DFT results

At the PW91 level, a free-standing 2D crystal of PbSnSeS (remark: doubtful: it includes the strain energy of another functional's geometry) shows a mixing energy relative to isostructural PbSnS$_2$ and PbSnSe$_2$ sheets of 10.91 meV atom⁻¹.